Calculated properties

1. (10-10) trigonal BiO6ScW surface (space group P-31c), terminated by Sc (out of ScW) over 2 O, 2 O, W (out of ScW) and 2 O: r²SCAN outward displacement of the outermost Sc atoms relative to the slab centre -0.21 Å
2. Nb2Pt3 (space group Immm), (011) surface, ending in half a plane of Pt over Pt and Nb: r²SCAN outward displacement of the outermost Pt atoms relative to the slab centre -0.27 Å
3. (100) tetragonal ErPt2Si2 surface (space group P4/nmm), terminated by ErPt2Si2 over ErPt2Si2: r²SCAN outward displacement of the outermost Er atoms relative to the slab centre -0.19 Å
4. (11-20) hexagonal Li2Pt surface (space group P6/mmm), terminated by Li2Pt over Li2Pt: r²SCAN outward displacement of the outermost Li atoms relative to the slab centre 0.11 Å, outward displacement of the outermost Pt atoms relative to the slab centre -0.20 Å
5. NaCuZr2F11 (space group P-1), (001) surface, ending in half a plane of Na over F: r²SCAN outward displacement of the outermost Na atoms relative to the slab centre -0.31 Å
6. (100) monoclinic S3Tl4 surface (space group P21/c), terminated by S over 2 Tl: r2SCAN+rVV10 outward displacement of the outermost S atoms relative to the slab centre -0.06 Å
7. LaCoGe2 (space group Cmcm), (131) surface, ending in Co over Ge: r²SCAN outward displacement of the outermost Co atoms relative to the slab centre -0.40 Å
8. Co5Ni2 (space group C2/m), (100) surface, ending in half a plane of Co over Ni, Co and Co: r²SCAN outward displacement of the outermost Co atoms relative to the slab centre -0.18 Å
9. (10-10) hexagonal GePd2 surface (space group P-62m), terminated by Pd over Ge, Pd and GePd2: r²SCAN outward displacement of the outermost Pd atoms relative to the slab centre -0.23 Å
10. (001) monoclinic Ca3P4Pd2 surface (space group C2/m), terminated by P over Ca: r²SCAN outward displacement of the outermost P atoms relative to the slab centre -0.16 Å
11. (010) thortveitite-type indium pyrosilicate surface, terminated by In over 2 O: r²SCAN outward displacement of the outermost In atoms relative to the slab centre -0.27 Å
12. (111) B2 MnV surface, terminated by a half-occupied layer of Mn over V: r²SCAN outward displacement of the outermost Mn atoms relative to the slab centre -0.09 Å
13. (001) tetragonal BiTiZr surface (space group I4/mmm), terminated by Zr over Bi: r²SCAN outward displacement of the outermost Zr atoms relative to the slab centre -0.55 Å
14. ZrRh2Pt (space group P4/mmm), (001) surface, ending in half a plane of Rh over ZrPt: r²SCAN outward displacement of the outermost Rh atoms relative to the slab centre -0.23 Å
15. (10-1) monoclinic CrFO4S surface (space group C2/c), terminated by O over CrSO2F: r2SCAN+U outward displacement of the outermost O atoms relative to the slab centre 0.09 Å
16. (111) cubic As2Sr4Te surface (space group Fd-3m), terminated by a half-occupied layer of As over Te: r2SCAN+rVV10 outward displacement of the outermost As atoms relative to the slab centre -0.10 Å
17. Ca4BiNTe (space group Cmcm), (101) surface, ending in Ca4BiNTe over Ca4BiNTe: r2SCAN+rVV10 outward displacement of the outermost Bi atoms relative to the slab centre 0.01 Å, outward displacement of the outermost N atoms relative to the slab centre -0.09 Å, outward displacement of the outermost Te atoms relative to the slab centre -0.10 Å
18. Bi2SnTe4 (space group R-3m), (10-110) surface, ending in Te over Bi: r2SCAN+rVV10 outward displacement of the outermost Te atoms relative to the slab centre -0.08 Å
19. (0001) rhombohedral B12BeC2 surface (space group R-3m), terminated by 3 B over C: r²SCAN outward displacement of the outermost B atoms relative to the slab centre -0.22 Å
20. (021) monoclinic Mg2Nb2O7 surface (space group C2/m), terminated by O over O: r²SCAN outward displacement of the outermost O atoms relative to the slab centre -0.10 Å
21. (100) cubic Au2MgY surface (space group Fm-3m), terminated by a half-occupied layer of Au over YMg: r²SCAN outward displacement of the outermost Au atoms relative to the slab centre -0.24 Å
22. (001) orthorhombic zirconium digermanide surface (space group Cmcm), terminated by ZrGe2 over ZrGe2: r²SCAN outward displacement of the outermost Zr atoms relative to the slab centre -0.14 Å
23. (100) orthorhombic Si4Y5 surface (space group Pnma), terminated by Si over 2 Y: r²SCAN outward displacement of the outermost Si atoms relative to the slab centre -0.11 Å
24. (0001) trigonal Cu2LaSi2Y surface (space group P-3m1), terminated by a half-occupied layer of La over CuSi: r²SCAN outward displacement of the outermost La atoms relative to the slab centre -0.38 Å